Computed values

[PBE+D3(BJ)] Cd₃HgS₂Se₂ (Pmm2, no. 25): CBM effective mass = 0.05 mₑ
[DFT (r2SCAN)] Pb₂MoO₅ (C2/m, no. 12): CBM effective mass = 1.05 mₑ
[GLLB-SC] ordered Sn₀.₇₅Ge₀.₂₅O (C2/m, no. 12), at 1.5 GPa: CBM effective mass = 0.38 mₑ
[DFT-PBEsol] clinoenstatite (MgSiO₃) (P2₁/c, no. 14), +0.8% biaxial strain in the (010) plane: CBM effective mass = 0.42 mₑ
[DFT-PBE] chalcostibite-type CuSbSe₂, +1.5% biaxial strain in the (001) plane: CBM effective mass = 0.34 mₑ
[DFT-PBEsol] Ti2SnO6 (C2), +2% biaxial strain in the (001) plane, other dimensions held (remark: doubtful): CBM effective mass = 1.59 mₑ
[DFT-PBEsol] ordered Cd₀.₅Zn₀.₅S (P3m1, no. 156), +4.5% biaxial strain in the (11-20) plane: CBM effective mass = 0.12 mₑ
[PBEsol+U] MgHfO₃ (P4mm, no. 99): CBM effective mass = 0.40 mₑ